Calculated properties

crystal & symmetry & case & method & result \\
\hline
cubic MnRuRhGe & F-43m & under biaxial strain of -1% in the (001) plane & LDA & volume 12.9 Å³ per atom \\
trigonal germanium carbide & P3m1 & - & GFN1-xTB (tight binding) & mean electron effective mass 0.35 electron masses \\